{"compound": "Ge₃Si₁₁", "space_group": "R3m", "method": "hybrid DFT (HSE06)", "unit-cell parameter a [Å]": 3.880, "c-axis length [Å]": 66.52, "ρ [g cm⁻³]": 3.027, "average nearest-neighbor distance ⟨dNN⟩ [Å]": 2.364, "shortest Ge–neighbor distance in the first coordination shell [Å]": 2.385, "maximum first-shell Ge–neighbour separation r_max [Å]": 2.406}
{"compound": "InAlN₂", "space_group": "R3̄m", "system": "7.5 GPa", "method": "DFT (r2SCAN)", "unit-cell parameter a [Å]": 3.043, "c-axis length [Å]": 15.14, "ρ [g cm⁻³]": 6.968, "average nearest-neighbor distance ⟨dNN⟩ [Å]": 2.118, "shortest N–neighbor distance in the first coordination shell [Å]": 2.068, "maximum first-shell N–neighbour separation r_max [Å]": 2.266}
{"compound": "PbGe4S2Se3", "space_group": "R3m", "method": "DFT (PBEsol)", "unit-cell parameter a [Å]": 3.927, "c-axis length [Å]": 49.39, "ρ [g cm⁻³]": 6.033, "average nearest-neighbor distance ⟨dNN⟩ [Å]": 2.696}
{"compound": "Ga₃AlSb₄", "space_group": "Pm", "method": "DFT (r2SCAN)", "unit-cell parameter a [Å]": 7.140, "cell length b [Å]": 4.334, "c-axis length [Å]": 7.494, "ρ [g cm⁻³]": 5.178, "average nearest-neighbor distance ⟨dNN⟩ [Å]": 2.655, "lattice parameter β (conventional cell) [degrees]": 90.01}
{"compound": "NbVS₃Te", "space_group": "P3m1", "method": "rVV10", "unit-cell parameter a [Å]": 3.404, "c-axis length [Å]": 12.52, "ρ [g cm⁻³]": 4.860, "average nearest-neighbor distance ⟨dNN⟩ [Å]": 2.500}
{"compound": "MnPt₅", "space_group": "P2/m", "method": "DFT (r2SCAN)", "unit-cell parameter a [Å]": 3.893, "cell length b [Å]": 3.907, "c-axis length [Å]": 6.268, "ρ [g cm⁻³]": 18.88, "average nearest-neighbor distance ⟨dNN⟩ [Å]": 2.739, "mean separation ⟨d⟩ between manganese and its 12 closest neighbors [Å]": 2.760}
{"compound": "SnSi₅", "space_group": "Imm2", "system": "-4.5% strain applied along the [001] axis", "method": "DFT (PBEsol)", "unit-cell parameter a [Å]": 4.017, "cell length b [Å]": 12.05, "c-axis length [Å]": 5.367, "ρ [g cm⁻³]": 3.313, "average nearest-neighbor distance ⟨dNN⟩ [Å]": 2.369, "shortest Sn–neighbor distance in the first coordination shell [Å]": 2.530}
{"compound": "Sr₄ZnIn", "space_group": "P4/mmm", "system": "+1.2% strain applied along the [001] axis", "method": "DFT (r2SCAN)", "unit-cell parameter a [Å]": 3.998, "c-axis length [Å]": 14.74, "ρ [g cm⁻³]": 3.740, "average nearest-neighbor distance ⟨dNN⟩ [Å]": 3.436, "shortest Zn–neighbor distance in the first coordination shell [Å]": 3.382, "maximum first-shell Zn–neighbour separation r_max [Å]": 3.382}